Calculated properties

rev-vdW-DF2//r2SCAN+rVV10 gives the etch step (*O)3SiF + Cl(g) → (*O)2SiClF + *O• (Cl• breaking the Si-O back bond, from the Si side) on amorphous SiO2 (4.1 F nm⁻²) (site with one Si atom initially bonded to one F (1.56 Å) and three O (1.61, 1.62, 1.63 Å), 1.45 nm² surface cell) (remark: not checked against measurements; one patch of a glass that a learned potential made; one site of one small amorphous model; the surface is metastable, as it has a lower form; without the halogen atom's spin-orbit coupling) an adsorption energy before reaction (negative if bound) of -0.37 eV, a reaction energy (from the separated reactants to the product) of 0.40 eV and a reaction energy (from the separated reactants to the product, at the best site found) of 0.17 eV. r2SCAN+rVV10 predicts that the reaction H(surface) + HCl(g) → Cl(surface) + H2(g) on Cl-substituted H/4H-SiC(000-1) (one H atop each outermost C, 9.2 H per nm² replaced) (surface area of 0.98 nm² per cell) (remark: this method missed its lab check on metals; a rebuilt layer, which a real surface needn't reach; on the hexagonally stacked one of this polytype's two terraces) has a mean reaction energy (from zero up to this coverage) of 0.96 eV and a mean reaction energy (from 6.1 per nm² up to this coverage) of 0.99 eV. ωB97M-V//ωB97X-D3(BJ) predicts that the gas-phase dissociative electron attachment e⁻ + Y(NHMe)3 → Y(NHMe)2⁻ + NHMe (remark: not checked against measurements) has a thermochemical threshold energy at 0 K of 3.08 eV. r2SCAN ΔSCF on r2SCAN+rVV10 geometries predicts that a C atom (in CO; bonded to O, and to Cu of the surface) of the adsorbed product of the step CoCp(CO)2 → Co(C5H5)(CO)* + CO* on bare (110)-oriented copper surface (adsorbate coverage of 0.93 per nm²) (remark: its lab check passed, but had no case like this; the product may have lower forms) has a core-level C 1s binding energy (from the Fermi level, calibrated to one measured line) of 286.14 eV. r2SCAN on HSE06 geometries predicts that La-site Si next to a missing O atom in A-type La2O3 (charge +2, spin 1/2, on the O site with 6 La at a mean 2.73 Å, about Cs symmetry, nucleus: La with 7 O at 2.35 to 2.85 Å, 3.81 Å from the atom with the most spin, mean of 2 alike) (remark: the isotropic part lacks core polarization) has an isotropic ¹³⁹La hyperfine coupling a of 14.4 MHz and an axial ¹³⁹La hyperfine coupling b (A∥ = a + 2b) of 0.21 MHz. HSE06 hybrid DFT gives Si-site Pb in beta-Si3N4 (zero net charge) (remark: its small supercell probably lowers the symmetry) a distance from Pb to N (the 3 nearest N) of 2.03 Å, a stretching force constant between Pb and N (the 3 nearest N) of 17.1 eV/Å², a distance from Pb to N (the 4th nearest N) of 2.05 Å and a stretching force constant between Pb and N (the 4th nearest N) of 15.3 eV/Å². HSE06 on r2SCAN geometries gives an In atom (bonded to 5 O; 3.66 Å from the defect) at interstitial H (charge +1; as a hydroxyl; nearest metals Ga at 2.5 Å, In at 2.7 Å, Ga at 2.9 Å, In at 3.1 Å and Zn at 3.1 Å) in amorphous InGaZnO4 quenched at 3 K/ps (remark: such values missed their lab check, which had only other elements; a learned potential made the glass) a quadrupole coupling C_Q of ¹¹⁵In of 400 MHz. r2SCAN meta-GGA gives an O atom (bonded to 1 Ga and 2 Zn; 2.97 Å from the defect) at interstitial H (charge -1; as H on metal; nearest metals Zn at 1.7 Å, Zn at 1.7 Å, Ga at 2.6 Å, Ga at 3.0 Å and Zn at 3.4 Å) in amorphous Ga-Zn mixed oxide with a molar Ga-to-Zn ratio of 1:1 (remark: not checked against measurements; a learned potential made the glass; the structure isn't a minimum in HSE06; usually not the lowest form at this charge; without the cell's charged background, about 0.2 eV higher per unit of positive charge; with the core hole its sign may differ) an initial-state O 1s binding-energy shift (relative to its element's mean in the defect-free film) of -0.10 eV and an initial-state O 1s binding-energy shift (relative to the same atom without the defect) of -0.09 eV. rev-vdW-DF2 predicts that Rh(hfac)(CO) adsorbed on Rh(100) (hfac: hexafluoroacetylacetonate) has a Rh-O bond length within the adsorbate of 2.15 Å and a longest C-F bond length within the adsorbate of 1.36 Å. HSE06 hybrid DFT gives Hf-site Ba next to Hf-site Ta in monoclinic HfO2 [P21/c, #14] (overall spin moment 0 μB when the defect charge is +1, 1 μB when it is 0) (remark: one charge is never the lowest (negative U)) a mass-weighted displacement ΔQ between the charge states (+1/0) of 4.72 amu^½ Å and a largest displacement of an atom between the charge states (+1/0) of 0.45 Å. RPBE//rev-vdW-DF2 predicts that the reaction RuCp2* → Ru(Cp)* + (Cp)* on Ru(0001) precovered with 3.8 CO per nm² (in-plane cell area 1.59 nm²) (remark: any barrier to entering the layer is left out; the saddle is mainly another motion than the bond's breaking) has an energy of the transition state relative to the gas-phase reactant of 1.94 eV. r2SCAN+rVV10 predicts that bare Ir(100) following nitrogen adsorption, 3.4 × 10¹⁴ cm⁻² N added (surface area of 1.18 nm² per cell) (remark: a rebuilt layer, which a real surface needn't reach) has a mean Bader charge before the modification (surface Ir bonded to 1 N of the added atoms) of -0.06 e, a mean Bader charge after the modification (surface Ir bonded to 1 N of the added atoms) of 0.23 e, a mean length of the intact back bonds to Ir before the modification (surface Ir bonded to 1 N of the added atoms) of 2.675 Å and a mean length of the intact back bonds to Ir after the modification (surface Ir bonded to 1 N of the added atoms) of 2.755 Å. CCSD(T)//ωB97X-D3(BJ) predicts that the gas-phase formation of RuH3F2 and HF from RuH2F3 and H2 by protonolysis (remark: the same calculation in ωB97M-V missed its lab check on transition metals' reaction enthalpies; a species has a lower, rearranged form; a species is a high-lying doublet, not what would really form) has a reaction enthalpy at 298 K of -149.6 kJ/mol. r2SCAN meta-GGA gives Al-site Zn next to a missing Al atom in aluminum nitride (AlN) (total spin moment of 2 μB in the -2 charge state and 1 μB in the -3 charge state, with a metastable structure in the -3 charge state) (remark: the pair isn't bound at some charges; such values missed their lab check) a relaxation energy (charge -2, from the geometry of charge -3) of 0.52 eV, a Huang Rhys factor (charge -2, from the geometry of charge -3) of 7.5, an effective phonon energy (charge -2, along the -2/-3 configuration coordinate) of 57 meV, a relaxation energy (charge -3, from the geometry of charge -2) of 0.64 eV, a Huang Rhys factor (charge -3, from the geometry of charge -2) of 8.5 and an effective phonon energy (charge -3, along the -2/-3 configuration coordinate) of 66 meV. r2SCAN with half a core hole predicts that an O atom (neighbours Ga at 1.81 Å (which has 4 O), Ga at 1.87 Å (4 O), Zn at 1.92 Å (4 O); 2.65 Å from the defect) at an O vacancy (charge 0; the missing O was bonded to 1 In, 2 Ga and 1 Zn; nearest metals In at 1.6 Å, Ga at 1.7 Å, Ga at 2.3 Å, Zn at 2.8 Å and Ga at 3.4 Å) in amorphous In-Ga-Zn-O (In:Ga:Zn = 2:3:1) (remark: such values missed their lab check; a learned potential made the glass) has a shift of the onset of the O K-edge absorption (relative to the same atom without the defect) of -0.70 eV and a shift of the centroid of the O K-edge absorption (relative to the same atom without the defect) of 0.01 eV. PBE0-D3(BJ)/SMD//B3LYP-D4 gives the aqueous oxidation of the Si-P bond of SiH2(OH)-PH2 (a cluster model of phosphorus-doped silicon) by H2O2 with F⁻ (+3 explicit H2O, [preassociated etchant] = 1 M, stepwise oxidation) (remark: this method missed its lab check; the change with temperature is unreliable) a log10 of the Eyring rate per bond in s⁻¹ (80 °C, 1 mol/L of preassociated etchant) of 2.1.